We ran r²SCAN on DyK$_{3}$O$_{6}$Sc$_{2}$(0001) in P6$_{3}$/mcm (remark: 4f levels left out) and found that its ionization energy (IE) calculated with a semilocal XC functional is 1.03 eV and its electron affinity at the semilocal level is -3.34 eV.
When Ac$_{2}$O$_{9}$Ti$_{3}$(10$\bar{1}$0) in P$\bar{3}$m1 is calculated with r²SCAN (remark: may be polar), the surface energy σ is 1.97 J m-2.
We ran r²SCAN on Ba2AlPaO6 in Fm-3m and found that its crystal density is 7.37 g/cm³, its E$_{hull}$ (compound itself excluded from the hull) is 12 meV per atom and its cohesive energy (E$_{coh}$) is 6.59 eV atom⁻¹.
We ran r²SCAN on LiCa2Mg2AlN4 in P21/c and found that its magnetic moment is 0.00 μ_B/atom.
When COTi$_{2}$ in Fd$\bar{3}$m is calculated with r²SCAN, the magnetic moment is 0.00 μ_B/atom.
We ran r²SCAN on the (401) surface of Be15PtSe16 in C2/m (remark: perhaps lowered by a distortion) and found that its surface energy σ is 0.11 J m-2.
When the (100) surface of Cs2TiO3 in Cmcm is calculated with r²SCAN+rVV10, the surface energy σ is 0.26 J m-2.
We ran r²SCAN on AgCaPd$_{6}$ in P6$_{3}$/mmc and found that its bulk modulus B$_{0}$ is 134 GPa.